Calculated properties

a (010)-oriented Sr6GeN2 surface in C2/m (7.9-Å-thick slab) was studied in optB88-vdW, where its DOS within ~0.2 eV of E_F equals 0.576 states/eV per atom.
Within DFT (r2SCAN), Mg2ScSn3 in Cmmm is found to have a formation enthalpy of -0.29 eV/atom.
Ti7Sn4 in R-3m was studied in PET-OMAD-S (machine-learned potential), where its formation enthalpy equals -0.40 eV/atom.
Within hybrid DFT (HSE06), a (100)-oriented Mg2ZnO3 surface in Cmc21 (9.8-Å-thick slab) is found to have an ionization potential (IP) of 6.48 eV.
Within DFT (r2SCAN), Mg substituting for Al in Ta3AlC2 in P63/mmc (25% Mg) is found to have a DOS within ~0.4 eV of E_F of 0.273 states/eV per atom.
An In(Cu) center in stannite Cu2ZnGeSe4 (1-in-10 replacement) was studied in DFT (r2SCAN), where its substitution energy equals 0.86 eV.
A Vac(Zr) (q = 0) center in a sheet of ZrI2 (36 atoms/cell) was studied in DFT (PBEsol), where its ionization potential (IP) equals 4.11 eV.
Within HSE06+D3, a 2D sheet of SiS in Cmc21 (1-layer) is found to have a cleavage energy of 0.18 J m-2.